1. am-InGaZnO4, O atom (bonded to 1 In, 2 Ga and 1 Zn; to 3 In and 1 Ga without the defect; 1.86 Å from the defect) at an O vacancy holding one H (charge -1; as H on metal; the missing O was bonded to 3 In and 1 Ga; nearest metals Ga at 1.5 Å, Zn at 1.9 Å, Ga at 2.2 Å, Zn at 3.2 Å and Ga at 3.3 Å): HSE06 on r2SCAN geometries (remark: such values missed their lab check; a learned potential made the glass; metals trap two of the electrons, and in HSE06 such forms are almost never as stable as charge +1) ¹⁷O quadrupole coupling C_Q (eQV_zz/h) 4.26 MHz